Computed values

Calculations on In1 O4 P1 (I4_1/amd) with MACE-MPA-0+D3(BJ) (machine-learned potential) (remark: without LO-TO splitting) yield a highest phonon wavenumber at q = 0 (without LO–TO splitting) of 1001 cm⁻¹.